[LAK on r²SCAN geometries] a-InGaZnO4 obtained at a quenching rate of 3 K ps⁻¹, O atom (bonded to 2 In and 1 Zn at 1.88 to 2.09 Å), melt-quench model no. 8, without defects (remark: such values missed their lab check; a learned potential made the glass): ¹⁷O quadrupolar coupling constant C_Q = 4.62 MHz